Simulation summary

With DFT (r2SCAN), we obtain for Ca2InOsO6 (space group P21/c) a spin polarisation of the current along its most favourable direction of 0.0 %, a maximum altermagnetic spin splitting of 0.00 eV, a mean altermagnetic band splitting of 0.000 eV and an altermagnetic (AM) stabilisation energy ΔE = min(E_non-AM) − min(E_AM) of -2.1 meV per magnetic atom. Calculations on the yttrium thorium arsenide YTh3As4 (space group Pm-3m, no. 221) with DFT (r2SCAN) yield a total magnetic moment per atom of 0.00 μ_B/atom.